DFT results

- ordered Ge1.5Sn1.5N4 (space group R-3m): SevenNet-l3i5 (machine-learned potential) B0 180 GPa